Computed values

Formula; System; Functional; Remark; Result
otherwise clean Si(001)-(2×1) with a Ge top layer; "reaction In(CH3)2* → InCH3* + CH3* (decomposition of an adsorbed fragment; the group's CH3 moves to a surface Ge atom that is three or more bonds from its site, and its In atom bonds to a surface Ge atom that is two bonds from its site) at the two atoms of one dimer (Ge-In(CH3)2 and Ge-CH3), A = 2.36 nm² per surface cell"; rev-vdW-DF2//r2SCAN+rVV10; "r2SCAN+rVV10 missed its lab check on barriers; a state with two lone dangling bonds may have a lower, spin-polarized form"; Ea 0.14 eV
W(110) with 5.3 Cl per nm² on its terrace; etch step *WO2 + *Cl → WO2Cl(g) (the W is an adatom, and takes Cl from the terrace), 1.13 nm² cell; RPBE//r2SCAN+rVV10; not checked against measurements; "Ea 0.83 eV; backward barrier from the adsorbed product state 0.84 eV"